PET-OMat-S+D3(BJ) (machine-learned potential) gives Ga2S3SeZn (Cm, no. 8) a polycrystalline transverse sound velocity of 2.680 km s⁻¹ and a Debye temperature from elastic constants of 319.9 K.
GGA-PBEsol predicts that BeMgP4Si2 (I-4, no. 82) has a polycrystalline transverse sound velocity of 4.394 km s⁻¹ and a Debye temperature from elastic constants of 549.7 K.
GGA-PBEsol predicts that Ta4Mo3Pt (Pmmm) has a polycrystalline transverse sound velocity of 2.544 km s⁻¹ and a Debye temperature from elastic constants of 334.7 K.
GGA-PBEsol predicts that K2ThPbSeS3 (Pm) has a polycrystalline transverse sound velocity of 2.066 km s⁻¹ and a Debye temperature from elastic constants of 223.7 K.
PET-OMAD-S+D3(BJ) (machine-learned potential) gives AsP2SbSi2Zn2 (C2, no. 5) a polycrystalline transverse sound velocity of 3.070 km s⁻¹ and a Debye temperature from elastic constants of 371.4 K.
GGA-PBEsol predicts that Pt2Ti (Immm, no. 71) has a polycrystalline transverse sound velocity of 2.403 km s⁻¹ and a Debye temperature from elastic constants of 325.6 K.
PET-OMat-S (machine-learned potential) predicts that As8Ge4Mg3Zn (P1, no. 1) has a polycrystalline transverse sound velocity of 2.521 km s⁻¹ and a Debye temperature from elastic constants of 285.6 K.
GGA-PBEsol gives AlGaInN4Y (Pm, no. 6) a polycrystalline transverse sound velocity of 3.115 km s⁻¹ and a Debye temperature from elastic constants of 437.8 K.
r²SCAN gives AgCuHgSiTe4 (I-4, no. 82) a polycrystalline transverse sound velocity of 1.714 km s⁻¹ and a Debye temperature from elastic constants of 184.7 K.
PET-MAD-S 1.6 (machine-learned potential) gives LaLuAg2Cu2Zn6 (Imm2) a polycrystalline transverse sound velocity of 2.092 km s⁻¹ and a Debye temperature from elastic constants of 270.8 K.
MACE-MPA-0+D3(BJ) (machine-learned potential) gives SrCaSc2P2O2 (Pm) (remark: doubtful: it relaxed to a cell whose proportions differ from the given one's by over 8%) a polycrystalline transverse sound velocity of 2.395 km s⁻¹ and a Debye temperature from elastic constants of 288.7 K.
HSE gives Ca2CdO6S (R-3, no. 148) a polycrystalline transverse sound velocity of 3.023 km s⁻¹ and a Debye temperature from elastic constants of 454.5 K.
GGA-PBEsol predicts that AsLa2Pt2Sb (C2/m, no. 12) has a polycrystalline transverse sound velocity of 1.953 km s⁻¹ and a Debye temperature from elastic constants of 228.6 K.
GGA-PBEsol gives AlGa4InN6 (P3m1, no. 156) a polycrystalline transverse sound velocity of 3.993 km s⁻¹ and a Debye temperature from elastic constants of 580.5 K.
PET-OMat-S (machine-learned potential) predicts that CaN6Sr2Zr3 (C2/m, no. 12) has a polycrystalline transverse sound velocity of 4.414 km s⁻¹ and a Debye temperature from elastic constants of 597.8 K.
HSE predicts that Ir3Zn (Pmmm, no. 47) has a polycrystalline transverse sound velocity of 2.644 km s⁻¹ and a Debye temperature from elastic constants of 365.8 K.
HISS gives BeS2Se2Zn3 (Pm, no. 6) a polycrystalline transverse sound velocity of 2.917 km s⁻¹ and a Debye temperature from elastic constants of 358.6 K.
GGA-PBEsol gives HfSi2GeO8 (Cmm2) a polycrystalline transverse sound velocity of 4.790 km s⁻¹ and a Debye temperature from elastic constants of 752.0 K.
HSE predicts that BaSrIr2Ge6 (Amm2) has a polycrystalline transverse sound velocity of 2.418 km s⁻¹ and a Debye temperature from elastic constants of 292.3 K.
GGA-PBEsol predicts that Cu3LaO6Y2 (C2/m, no. 12) has a polycrystalline transverse sound velocity of 2.470 km s⁻¹ and a Debye temperature from elastic constants of 330.1 K.
PET-OMAD-S (machine-learned potential) gives AlPb3 (Pm-3m, no. 221) a polycrystalline transverse sound velocity of 0.923 km s⁻¹ and a Debye temperature from elastic constants of 103.0 K.
PET-OMat-S (machine-learned potential) predicts that Ca3La3AlGa2Si3 (C2) has a polycrystalline transverse sound velocity of 2.718 km s⁻¹ and a Debye temperature from elastic constants of 301.9 K.
GGA-PBEsol predicts that BiSbSe6Sn3 (P312, no. 149) has a polycrystalline transverse sound velocity of 1.739 km s⁻¹ and a Debye temperature from elastic constants of 189.9 K.
GGA-PBEsol gives O8ScV2Y (I-4m2, no. 119) a polycrystalline transverse sound velocity of 3.583 km s⁻¹ and a Debye temperature from elastic constants of 517.4 K.
GGA-PBEsol gives Rb3AuI4 (Cmmm) a polycrystalline transverse sound velocity of 0.851 km s⁻¹ and a Debye temperature from elastic constants of 78.34 K.
HSE gives H3LiZn (R-3c, no. 167) a polycrystalline transverse sound velocity of 2.672 km s⁻¹ and a Debye temperature from elastic constants of 414.5 K.
HSE gives MnPt4 (I4/m, no. 87) (remark: not the ground state) a polycrystalline transverse sound velocity of 2.105 km s⁻¹ and a Debye temperature from elastic constants of 283.7 K.
LDA predicts that CsRbTe (P42/mmc) has a polycrystalline transverse sound velocity of 0.976 km s⁻¹ and a Debye temperature from elastic constants of 89.78 K.
GGA-PBEsol predicts that NiW3B4 (Cm) has a polycrystalline transverse sound velocity of 3.088 km s⁻¹ and a Debye temperature from elastic constants of 479.3 K.
GGA-PBEsol gives Cd2S2Se3Zn3 (Imm2, no. 44) a polycrystalline transverse sound velocity of 2.107 km s⁻¹ and a Debye temperature from elastic constants of 247.1 K.
vdW-DF2 gives Ba3MgO4 (Pm-3m) a polycrystalline transverse sound velocity of 2.917 km s⁻¹ and a Debye temperature from elastic constants of 350.1 K.
GGA-PBEsol predicts that AgAuBaS2 (Cmme, no. 67) has a polycrystalline transverse sound velocity of 1.668 km s⁻¹ and a Debye temperature from elastic constants of 198.7 K.